First-principles data

| Formula | Space group | Theory | Surface energy [J m-2] |
|---|---|---|---|
| (1 0 0)-oriented Mn2Co2N surface | P4/mmm, tetragonal | DFT-r2SCAN | 1.72 |